Computed values

1. gas-phase reaction Ir(C<sub>2</sub>H<sub>4</sub>)(acac) + CH<sub>3</sub>OH → IrH(C<sub>2</sub>H<sub>4</sub>)(CH<sub>3</sub>O)(acac), acac: acetylacetonate: ωB97X-D3(BJ) Ir Hirshfeld charge (product) 0.32 e